{"formula": "barium lutetium oxide BaLu2O4", "sg": "Cmcm, no. 63", "xc": "G0W0 with spin-orbit coupling", "theoretical band gap [eV]": 4.85}
{"formula": "ordered Mg0.5Cd0.5Se", "sg": "P-4m2, no. 115", "case": "(112) slab", "xc": "DFT-r2SCAN", "surface energy [J/m2]": 0.45}
{"formula": "ordered Cd0.8Zn0.2O", "sg": "R3m, no. 160", "case": "K in an interstitial position", "xc": "DFT-r2SCAN", "remark": "may include the filling of a band, with the framework broken", "binding energy of one added K atom [eV]": 1.12}
{"formula": "ordered PbZr0.25Ti0.75O3", "sg": "I4mm, no. 107", "xc": "DFT-r2SCAN", "elongation of the equilibrium shape": 1, "share of the equilibrium shape on its main form of face [%]": 37, "mean surface energy of the equilibrium shape [J/m²]": 0.803, "formation energy of a 5 nm particle [eV per atom]": -2.483}
{"formula": "zinc-blende GaP", "sg": "F-43m", "xc": "DFT-HSE06", "theoretical least direct gap [eV]": 2.79, "experiment": "smallest direct gap 2.74 eV (approximate)"}
{"formula": "tin sulfide SnS", "sg": "Pnma, no. 62", "xc": "vdW-DF-cx", "exfoliation energy [meV/Å²]": 37.2, "depth of a free layer's highest filled level below the vacuum's [eV]": 4.65, "net moment of a free layer [μB per nm²]": 0, "theoretical excess of a free layer's least direct gap over its band gap [eV]": 0.05, "theoretical excess of a free layer's band gap over the crystal's [eV]": 0.73}
{"formula": "SrZn2", "sg": "Imma", "case": "(011) surface", "xc": "DFT-r2SCAN", "adsorption energy of whole CH4 in r2SCAN [eV]": -0.13}
{"formula": "Pa-Zr-Co compound PaZrCo", "sg": "Fddd, no. 70", "xc": "DFT-r2SCAN", "shear modulus [GPa]": 36, "Young's modulus [GPa]": 98}
{"formula": "La2O(CN2)2", "sg": "C2/c, no. 15", "xc": "DFT-HSE06", "theoretical band gap [eV]": 4.53}
{"formula": "In3GaO6", "sg": "R-3", "xc": "DFT-r2SCAN", "bulk modulus [GPa]": 178}
{"formula": "La2Fe2Ge2N", "sg": "C2/m, no. 12", "xc": "DFT-r2SCAN", "volume [Å³/atom]": 19.0}
{"formula": "niobium manganese boride NbMnB3", "sg": "Cmcm, no. 63", "xc": "DFT-r2SCAN", "formation energy [eV/atom]": -0.65}